Calculated properties

| Formula | System | Theory | Remark | Result |
|---|---|---|---|---|
| clean copper (111) surface | (cyclopentadienyl)trimethoxohafnium adsorbed on a full inhibitor layer of acetic acid (bound by AcOH → C2H3O2* + ½ H2; 6.7 per nm²), less one molecule per cell,, 1.48 nm² cell | r²SCAN+rVV10 | - | shortest hafnium–hydrogen distance, from the molecule to an inhibitor 3.04 angstrom; precursor Hf height above the top non-hydrogen atom of the undisturbed layer 2.4 angstrom; net charge of the adsorbed molecule by Bader charge analysis 0.00 e |
| monoclinic HfO$_2$(001) (aminated, bridging NH$_2$: 3.8 nm⁻², bridging OH: 3.8 nm⁻²) | tricarbonyl(trimethylenemethane)ruthenium adsorbed, 1.06 nm² cell | transition-state theory on r²SCAN+rVV10 | not checked against measurements; a lower, reacted state exists; the slab has a lower form | activation energy of non-dissociative desorption at 250 °C (Arrhenius) 0.57 eV; log10 of the pre-exponential factor for molecular desorption in s⁻¹ at 250 °C 17.3; log10 of the first-order rate constant for molecular desorption in s⁻¹ at 150 °C 10.5; log10 of the first-order rate constant for molecular desorption in s⁻¹ at 250 °C 11.8; log10 of the first-order rate constant for molecular desorption in s⁻¹ at 350 °C 12.7 |
| dehydrated amorphous SiO$_2$ with 1.4 free OH groups per nm² and strained, exposed Si atoms | reaction [C6H5N]H* + Hf(NMe2)4 → [C6H5N]Hf(NMe2)3* + HNMe2 (Hf(NMe2)4 = tetrakis(dimethylamido)hafnium) at a full inhibitor layer of aniline (bound by aniline → C6H6N* + H*; 1.4 per nm²), 1.45 nm² cell | r²SCAN+rVV10 | not checked against measurements; one patch of a glass that a learned potential made; the slab has a lower form | reaction energy with the products still adsorbed, referenced to the separated reactants -1.44 eV; overall reaction energy, separated reactants to separated products -0.59 eV |
| pristine (100) surface of TiN | MoCl5 adsorbed on a full inhibitor layer of diethyl sulfide (bound by Et2S → C2H5S* + C2H5*; 2.2 per nm²), less one molecule per cell,, 1.78 nm² cell | r²SCAN+rVV10 | its electronic state is in doubt | shortest Cl–Ti distance between the molecule and the surface (Cl in the molecule, Ti in the surface) 2.40 angstrom; precursor Mo height above the top non-hydrogen atom of the undisturbed layer -1.1 angstrom; net charge of the adsorbed molecule by Bader charge analysis -1.38 e |
| bare Co(0001) | dicarbonyl(cyclopentadienyl)cobalt adsorbed on a full inhibitor layer of acetylacetone (enol) (bound by Hacac → C5H7O2* + ½ H2; 2.7 per nm²), 1.47 nm² cell, gas at 10 Pa | transition-state theory on optB88-vdW//r²SCAN+rVV10 | not checked against measurements; with estimated vibrations | log10(equilibrium coverage) of the molecularly adsorbed species at 250 °C, as a fraction of sites and with reactions neglected -7.7 |
| amorphous Si$_3$N$_4$, surface groups: 4.3 NH$_2$/nm² + 4.3 NH/nm² | reaction N-H* + Ru(EtCp)(NC4H4) → N-Ru(EtCp)* + pyrrole (Ru(EtCp)(NC4H4) = (ethylcyclopentadienyl)(pyrrolyl)ruthenium), 1.16 nm² cell, gas at 10 Pa | transition-state theory on optB88-vdW//r²SCAN+rVV10 | r2SCAN+rVV10 missed its lab check on sticking probabilities; its edge-sharing tetrahedra may be unusually reactive; one patch of a glass that a learned potential made; the slab has a lower form | log10 of the reaction probability per impingement at T = 250 °C -6.4 |
| clean ruthenium (0001) surface | tricarbonyl(trimethylenemethane)ruthenium adsorbed on a full inhibitor layer of butyltrihydroxysilane (bound by Si(nBu)(OH)3 → SiC4H11O3* + ½ H2; 5.1 per nm²), 1.57 nm² cell | r²SCAN+rVV10 | not checked against measurements | non-dissociative adsorption energy (negative if bound) -0.42 eV |
| bare Mo(110) | reaction C3H9Si* → CH3* + C2H6Si* at a full inhibitor layer of (diethylamino)trimethylsilane (bound by SiMe3(NEt2) → C4H10N* + SiC3H9*; 1.3 per nm²), 1.54 nm² cell | rev-vdW-DF2//r²SCAN+rVV10 | r2SCAN+rVV10 missed its lab check on layers' densities and losses; the products may lie far above their lowest places | energy of reaction to the adsorbed products 0.04 eV |
| (0001) surface of wurtzite CoO bearing 5.7 bridging OH groups per square nanometre, representing cobalt native oxide | inhibitor layer of trimethoxy(propyl)silane (bound by Si(nPr)(OMe)3 + H* → SiC5H13O2* + CH4O), 1.40 nm² cell, 0.7 molecules per nm² | r²SCAN+rVV10 | - | average Si-O distance in the surface bonds 1.58 angstrom; average O-Co distance in the surface bonds 2.04 angstrom; mean Q$_{Bader}$ of a molecule's largest adsorbed fragment 0.81 e; dipole moment change per cell with respect to the uninhibited surface (positive end outward = positive) -0.04 e Å |
| clean platinum (111) surface | (2,4-dimethylpentadienyl)(ethylcyclopentadienyl)ruthenium adsorbed, 1.07 nm² cell | transition-state theory on optB88-vdW//r²SCAN+rVV10 | not checked against measurements; its electronic state is in doubt; the adsorbed molecule has a nearly broken bond | activation energy of non-dissociative desorption at 250 °C (Arrhenius) 2.59 eV; log10 of the first-order rate constant for molecular desorption in s⁻¹ at 150 °C -10.7; log10 of the first-order rate constant for molecular desorption in s⁻¹ at 250 °C -4.7; log10 of the first-order rate constant for molecular desorption in s⁻¹ at 350 °C -0.7; log10 of the first-order rate constant for molecular desorption in s⁻¹ at 450 °C 2.1 |
| clean tungsten (110) surface | reaction [C2H5S]* + HfCl4 → Cl* + [C2H5S]HfCl3* at a full inhibitor layer of diethyl sulfide (bound by Et2S → C2H5S* + C2H5*; 2.7 per nm²), 1.48 nm² cell | rev-vdW-DF2//r²SCAN+rVV10 | not checked against measurements; the top may be a constrained point on the way into the layer | apparent barrier (transition state vs. separated reactants) -0.13 eV |
| a-Al$_2$O$_3$ slab with 7.2 surface OH per nm² | reaction C8H11O2Si* + H* → C6H6 + C2H6O2Si* at a full inhibitor layer of trimethoxy(phenyl)silane (bound by SiPh(OMe)3 + H* → SiC8H11O2* + CH4O; 1.8 per nm²), 1.11 nm² cell | transition-state theory on ωB97M-V//r²SCAN+rVV10 | r2SCAN+rVV10 missed its lab check on layers' densities and losses; one patch of a glass that a learned potential made; the slab has a lower form; with estimated vibrations | 250 °C rate constant in the forward direction, as log10(k/s⁻¹) -1.2 |